Simulation summary

Q: What does DFT-PBEsol give for rhombohedral Li2MgCoF6 (lithium magnesium cobalt fluoride) (space group R3)?
A: The maximum local spin moment is 2.617 Bohr magnetons.

Q: What does HISS give for the (10-10) surface of CoPtF6 (space group R-3) (5.8 Å film)?
A: The maximum local spin moment is 3.181 Bohr magnetons.

Q: What does r2SCAN+D3(BJ) give for a 2D slab of rhombohedral VTe2 (vanadium telluride) (space group R3m) (3 layers thick)?
A: The maximum local spin moment is 1.240 Bohr magnetons.

Q: What does DFT-HSE06 give for vanadium replacing Ti in tetragonal PbTiO3 (x_V = 25%) (remark: doubtful: differences from other cells or methods may come from unequal k-meshes, smearings or other settings)?
A: The maximum local spin moment is 0.773 Bohr magnetons.

Task: estimate the DFT-r2SCAN result for the (11-20) facet of trigonal TaCrGaC (tantalum chromium gallium carbide) (space group P-3m1) (slab thickness = 4.5 Å) (remark: doubtful: the cell's symmetry or starting geometry may have kept it from a lower structure).
Answer: maximum local spin moment 1.795 Bohr magnetons

Task: estimate the r2SCAN+rVV10 result for the (010) facet of monoclinic Sr2FeNbO6 (strontium iron niobium oxide) (space group P2_1/c) (slab thickness = 5.6 Å) (remark: not the ground state).
Answer: maximum local spin moment 3.765 Bohr magnetons

Q: What does HLE16 give for monoclinic Mn2GeBr6 (space group C2/m)?
A: The maximum local spin moment is 4.638 Bohr magnetons.

Q: What does DFT-PBEsol give for Li substituting for Pb (site 2 of 3) in Pb3TiO5 (space group P21) (1 in 12) (remark: doubtful: the result may have an error that comes from the set-up or the analysis)?
A: The maximum local spin moment is 0.162 Bohr magnetons.

Q: What does DFT-HSE06 give for FeIn2S4 (space group I-42m)?
A: The maximum local spin moment is 3.425 Bohr magnetons.

Q: What does DFT-PBEsol give for the (010) facet of orthorhombic Mn2HfWO8 (manganese hafnium tungsten oxide) (space group Cmmm) (slab thickness = 7.0 Å) (remark: not the ground state)?
A: The maximum local spin moment is 3.297 Bohr magnetons.

Q: What does r2SCAN+rVV10 give for FeWO4Cl (space group P4/nmm) (remark: not the ground state)?
A: The maximum local spin moment is 3.978 Bohr magnetons.

Task: estimate the DFT-r2SCAN result for Cr3AgO8 (space group P-1).
Answer: maximum local spin moment 2.405 Bohr magnetons

Q: What does vdW-DF-C09 give for trigonal Rb2RhF6 (rubidium rhodium fluoride) (space group P-3m1)?
A: The maximum local spin moment is 0.639 Bohr magnetons.

Q: What does DFT-HSE06 give for TiMnS4 (space group P2/m)?
A: The maximum local spin moment is 3.353 Bohr magnetons.

Task: estimate the PBE0-1/3 result for the point defect Se_I (site 1 of 2) in triclinic S4O15I2 (space group P1) (x_Se = 16.7%) (remark: doubtful: differences from other cells or methods may come from unequal k-meshes, smearings or other settings).
Answer: maximum local spin moment 0.282 Bohr magnetons

Q: What does DFT-PBEsol give for the (001) facet of monoclinic NdP5 (neodymium phosphide) (space group P2_1/m) (slab thickness = 10.4 Å)?
A: The maximum local spin moment is 3.206 Bohr magnetons.

Q: What does DFT (LDA) give for the (010) surface of MnAlSi (space group Pnma) (9.1 Å film)?
A: The maximum local spin moment is 3.324 Bohr magnetons.

Q: What does DFT-HSE06 give for tetragonal SmBi2O4Cl (space group P4/mmm)?
A: The maximum local spin moment is 4.971 Bohr magnetons.

Q: What does DFT-PBEsol give for tetragonal EuHBr (space group P4/nmm)?
A: The maximum local spin moment is 6.721 Bohr magnetons.

Q: What does WC give for a 2D slab of VPtSe4 (vanadium platinum selenide)?
A: The maximum local spin moment is 1.290 Bohr magnetons.

Task: estimate the r2SCAN+D3(BJ)-ATM result for trigonal NbVI6 (niobium vanadium iodide) (space group P-31m).
Answer: maximum local spin moment 2.579 Bohr magnetons

Task: estimate the DFT-PBEsol result for the (100) surface of AmOCl (space group P4/nmm) (3.9 Å film) (remark: doubtful: the result may have an error that comes from the set-up or the analysis).
Answer: maximum local spin moment 5.186 Bohr magnetons

Task: estimate the DFT-PBEsol result for a thin (11-20)-oriented layer of CsReCl6 (cesium rhenium chloride) (film thickness ~14 Å, plane indexed on the ordered lattice, F replacing the outermost Cl atoms).
Answer: maximum local spin moment 1.317 Bohr magnetons

Q: What does HISS give for the (110) facet of monoclinic AgMnBr3 (silver manganese bromide) (space group C2/m) (slab thickness = 11.5 Å) (remark: doubtful: the result may have an error that comes from the set-up or the analysis)?
A: The maximum local spin moment is 4.704 Bohr magnetons.